Computed values

| Compound | Space group | System | Theory | Result |
|---|---|---|---|---|
| Mg2SSe | I-42d, No. 122 | -3% biaxial strain in the (001) plane, other dimensions held | DFT (PBEsol) | elastic strain energy 16.37 meV atom⁻¹; ⟨σ∥⟩ (tension positive) -3.794 GPa |
| thortveitite (scandium pyrosilicate) | C2/m, No. 12 | -1.5% biaxial strain in the (100) plane | r2SCAN+D3(BJ)-ATM | elastic strain energy 4.252 meV atom⁻¹; ⟨σ∥⟩ (tension positive) -3.983 GPa |
| Pb5SSe3Te | I4mm, No. 107 | -1.5% uniaxial strain along [001] | WC | elastic strain energy 2.689 meV atom⁻¹; axial stress under uniaxial loading (tensile positive) -2.067 GPa |
| CdZn5S4Se2 | P3m1, No. 156 | +1.12% shear strain between [11-20] and [1-100] | PET-MAD-S 1.6 (machine-learned potential) | elastic strain energy 0.214 meV atom⁻¹; τ 0.300 GPa |